DFT results

ScAuAg (I4mm) by PBEsol → density of states within about 0.4 eV of the Fermi level 0.367 states/eV per atom